Computed values

cubic Ba6 Ru1 Sn2 (space group Fm-3m, no. 225), (110) face by r2SCAN+rVV10 -> specific surface energy 0.52 J/m2
orthorhombic Mn1 N3 Th2 (space group Immm, no. 71), (110) face by r2SCAN+rVV10 -> specific surface energy 1.66 J/m2
Pd4Al3Ge (space group R3), (11-23) surface by r2SCAN meta-GGA -> specific surface energy 1.44 J/m2
orthorhombic Fe1 Sc1 Si1 (space group Pnma, no. 62), (201) face by r2SCAN meta-GGA -> specific surface energy 2.04 J/m2